Formula	Space group	Case	Functional	Remark	Result
hydroxylated (101) face of α-cristobalite SiO₂ with 4.9 OH nm⁻² present as single silanols	-	band of the skeletal bend at C bonded to O and Ru (mixed with the skeletal bend at Ru bonded to six C and O; bend of OH bonded to Ru and Si; the 3rd highest in wavenumber of 3 such; one mode per cell) at the reacting site after the step Ru(chd)(CO)3 → Ru(chd)(CO)2* + CO (chd = 1,3-cyclohexadiene), 1.6 nm² supercell	PBEsol	not checked against measurements; the product may have lower forms; less sure, as it couples to atoms that were held	IR intensity per cell with the field normal to the surface 0.0 km/mol
OH-covered monoclinic HfO₂(-111) (2.3 terminal OH nm⁻², 2.3 bridging OH nm⁻²)	-	gain peak (mostly the O-H stretch of hydrogen-bonded OH bonded to two Hf; the lower in wavenumber of 2 such) in the infrared difference spectrum (after less before, reacting groups only, field normal to the surface, 20 cm-1 line width) of the step O-H* + Si(nPr)Cl3 → O-Si(nPr)Cl2* + HCl, 1.3 nm² supercell	r2SCAN+rVV10	not checked against measurements; the product may have lower forms	infrared intensity per cell of a single line as high as the gain peak 18 km/mol
the aqueous cleavage of the Si-H bond of Si(SiH3)3-H (a cluster model of silicon) by F⁻	-	no further explicit waters, etchant at 1 mol/L, associative path	LC-ωPBE-D3(BJ)/SMD//B3LYP-D4	this method missed its lab check; with so few waters the separated reactants lie too high, so the etchant seems too reactive	ΔG_RC relative to isolated reactants (T = 25 °C) 7.9 kJ mol⁻¹; ΔG(separated reactants → intermediate adduct) at 25 °C -9.2 kJ mol⁻¹; relative free energy of the product complex (PC) at 25 °C, with the sum of the isolated reactants set to zero 85.1 kJ mol⁻¹
HfSiO4	I41/amd	Si on Hf's site next to a vacancy of Hf, charge 0, spin 1, about C1 symmetry, nucleus: O with 1 Si at 1.70 Å and 1 Hf at 2.37 Å, with the most spin	r2SCAN on HSE06 geometries	in a test radical the isotropic part was over 25% off the all-electron value	isotropic hyperfine interaction with the oxygen-17 nucleus -43.3 MHz; axial component of the ¹⁷O hyperfine tensor, (A∥ − A_iso)/2 -59.4 MHz
antipolar orthorhombic (Pbca) HfO2 with Al on 6.25% of the cation sites and Nb on 6.25% of the cation sites	-	clamped to the polar phase's (001) plane at -2% biaxial strain, in its own lowest orientation, one quasi-random Hf28Al2Nb2O64 cell	LDA	not checked against measurements	smallest pseudocubic lattice constant 4.842 Å; intermediate pseudo-cubic cell parameter 5.075 Å; largest of the three pseudocubic cell lengths 5.148 Å
tetragonal (P42/nmc) HfO2 with Gd on 12.5% of the cation sites and compensating vacancies on 3.12% of the O sites	-	clamped to the polar phase's (111) plane at 0% biaxial strain, in its own lowest orientation, one quasi-random Hf28Gd4O62 cell	r2SCAN	not checked against measurements; the tetragonal cell is distorted, and is tetragonal only on average	smallest pseudocubic lattice constant 5.130 Å; intermediate pseudo-cubic cell parameter 5.143 Å; largest of the three pseudocubic cell lengths 5.152 Å
gas-phase electron-impact dissociative ionization MoCl₅(NiPr₂) + e⁻ → Cl⁺ + MoCl₄(NiPr₂) + 2e⁻	-	-	B2GP-PLYP-D3(BJ)//ωB97X-D3(BJ)	not checked against measurements; spin-contaminated	0 K thermochemical threshold energy 13.83 eV
the reaction CH3CH2I* → C2H5* + I* on Ir(111) precovered with 11.6 F per nm²	-	1.03 nm² cell	rev-vdW-DF2	-	d_TS(C-I), breaking bond 3.17 Å; magnitude of the imaginary frequency at the transition state in the rigid-slab approximation 127 cm⁻¹; net charge on the adsorbate at the saddle point (Bader partitioning) 0.83 e; ΔZPE‡ (forward) -0.09 eV
wurtzite AlN	P63mc	Ge on Al's site next to Zn on Al's site, charge +1, spin 1/2, about C1 symmetry, nucleus: Ge with 4 N at 1.83 to 1.88 Å, part of the defect, 3.76 Å from the atom with the most spin	HSE06	the isotropic part lacks core polarization	⁷³Ge principal hyperfine coupling constant of smallest magnitude 0.69 MHz; ⁷³Ge principal hyperfine coupling constant of intermediate magnitude 0.82 MHz; largest-magnitude principal value of the ⁷³Ge hyperfine tensor 0.89 MHz
amorphous In-Ga-Zn oxide (In:Ga:Zn = 4:1:1)	-	O atom (bonded to 2 In and 2 Zn; 2.21 Å from the defect) at interstitial H (charge -1; as a hydroxyl; nearest metals Zn at 2.3 Å, In at 2.6 Å, In at 2.6 Å, Zn at 2.9 Å and In at 3.0 Å)	r2SCAN	such values missed their lab check; a learned potential made the glass; it may ionize in a larger cell; metals trap two of the electrons, and in HSE06 such forms are almost never as stable as charge +1	¹⁷O QCC (C_Q) 1.66 MHz; asymmetry parameter of the nuclear quadrupole interaction 0.53
H-covered Ge(111) with one adatom bound to each topmost Ge	-	etch step (*Ge)SiH3 + HF(g) → *GeH + SiH3F(g) (HF breaking the last Si-Ge back bond), 1.25 nm² supercell	HSE06-D3(BJ)//r2SCAN+rVV10	its k-points omit Γ, so the gap may be too wide	E_LUMO of the reacted slab (E_vac = 0, any gas product removed) -3.05 eV
HfZrO4	P21	Sc on Hf's site, an ordered alloy, in the growth that favours it most, with chemical potentials relative to the elements of -8.01 eV for Sc and -9.21 eV for Hf	r2SCAN with HSE06 band edges	not checked against measurements	formation energy at the VBM for charge state +1 0.70 eV; formation energy at the VBM for charge state -1 2.48 eV; defect formation energy E^f for a mid-gap Fermi level -0.37 eV
amorphous Al₂O₃ film with TaN(001) top and bottom electrodes	-	model's 3 O atoms bonded to two Al in the amorphous Al2O3 in a stack	PBEsol on r2SCAN geometries	atoms' shifts narrowly missed their lab check; one small model of the interface; the stack has a lower, rebuilt form; the shift's zero is unsure by a few tenths of an eV	average initial-state O 1s core-level shift relative to the mean line in amorphous Al₂O₃ 3 to 5.5 Å from the metal -1.09 eV; lower end of the range of initial-state O 1s XPS shifts relative to the mean line 3 to 5.5 Å away from the metal in amorphous Al₂O₃ -1.44 eV; highest oxygen 1s core-level binding-energy shift (initial state) from the average over the amorphous Al₂O₃ region 3 to 5.5 Å from the metal -0.75 eV
bare NiAl(110)	-	ordered monolayer of the thiol C11H24OS (R-SH → RS* + ½ H2, R = 11-hydroxyundecyl), 3.46 molecules per nm², 2 per cell	optB88-vdW on rev-vdW-DF2 geometries	not checked against measurements	monolayer formation energy per molecule from the uncoated substrate and the vapor (negative values favorable) -2.36 eV
rhombohedral TiBaO₃	-	Fe at the Ti position	HSE06	this method missed its lab check on levels	emission linewidth at 300 K for hole capture by the -2 charge state 0.68 eV
a-InZnO (In:Zn = 2:1)	-	O atom (bonded to 3 In and 1 Zn; 3.92 Å from the defect) at interstitial H (charge +1; as a hydroxyl; nearest metals Zn at 2.4 Å, In at 2.6 Å, In at 2.7 Å, In at 2.7 Å and Zn at 3.0 Å)	r2SCAN	such values missed their lab check; a learned potential made the glass; includes a lasting rearrangement of the glass	¹⁷O QCC (C_Q) 2.17 MHz; asymmetry parameter of the nuclear quadrupole interaction 0.49